Computed values

Q: What does DFT (PBE) give for CsLiZnF₄ (P4/mmm)?
A: The hole mass (harmonic mean over directions) is 1.808 m_e.

Q: What does DFT (PBEsol) give for AgAuO (Cmme)?
A: The hole mass (harmonic mean over directions) is 0.266 m_e.

Task: estimate the PW91 result for LiBS₂ (lithium metathioborate) (R3m) (under 6 GPa).
Answer: hole mass (harmonic mean over directions) 0.797 m_e

Task: estimate the GLLB-SC result for Li₈PbO₆ (octalithium plumbate) (R-3) (remark: doubtful).
Answer: hole mass (harmonic mean over directions) 2.222 m_e